AgCuAl2 (P2/m, No. 10) (ε_biax = -1.2% in the (001) plane) was studied in GGA-PBE, where its frequency of the lowest Γ-point optical mode (negative values denote imaginary frequencies) equals 94.11 cm⁻¹. Ir5Rh (Pmm2, No. 25) was studied in GGA-PBE, where its ρ equals 20.34 g cm⁻³, its average nearest-neighbour interatomic distance equals 2.721 Å, its lattice parameter along the a axis equals 2.745 Å, its lattice parameter b equals 13.35 Å, its lattice constant c equals 4.742 Å and its ⟨dNN⟩ (Ir site, 12-fold coordination) equals 2.736 Å.